Simulation summary

We ran PBE on Hf₄ZrC₄O (R3m) and found that its formation energy is -1.34 eV atom⁻¹.
When ZnO (F-43m) is calculated with LDA, the formation energy is -1.72 eV atom⁻¹. In experiments on ZnO (P63mc), the formation enthalpy is -85 kcal/mol, or -1.84 eV/atom (298 K).
When PtNi₃Ge₂Si₂ (Pm) is calculated with PET-OMat-S (machine-learned potential), the formation energy is -0.42 eV atom⁻¹.
We ran PBE on Cr₂F₅ (chromium fluoride) (C2/c) and found that its formation energy is -2.46 eV atom⁻¹.
We ran SevenNet-l3i5 (machine-learned potential) on Sn2GeSiO8 (P1) and found that its formation energy is -1.79 eV atom⁻¹.
We ran PBE+D3(BJ) on greenockite (CdS) and found that its formation energy is -0.68 eV atom⁻¹. Measurements on it find a formation enthalpy of -144 kJ/mol, or -0.746 eV/atom (298 K).
When ordered Mg₀.₅Zn₀.₅SnO₂ (I4mm) is calculated with PBE+D3(BJ), the formation energy is -1.48 eV atom⁻¹.
When Ta₂O₅ (tantalum oxide) (I4/mmm) is calculated with LDA, the formation energy is -2.97 eV atom⁻¹. Experiment gives Ta2O5 (phase not stated) a formation enthalpy of -486 kcal/mol (298 K).
We ran PBEsol on YScInN₃ (yttrium scandium indium nitride) (Imm2) and found that its formation energy is -1.23 eV atom⁻¹.
When HfIrSi₂ (hafnium iridium silicide) (Pmma) is calculated with PBE, the formation energy is -0.54 eV atom⁻¹.
We ran PBE on TaNbO4 (P21/c) (remark: doubtful: it includes the strain energy of another functional's geometry) and found that its formation energy is -2.55 eV atom⁻¹.
When NaFeSn intermetallic (P6₃/mmc) is calculated with RPBE (remark: not the ground state; doubtful: it includes the strain energy of another functional's geometry), the formation energy is 0.30 eV atom⁻¹.